Compound & Space group & Method & Average interband contribution to Im(ε) in the 800–2500 nm range \\
\hline
Pd$_{8}$Bi & I4/mmm & r2SCAN & 58 \\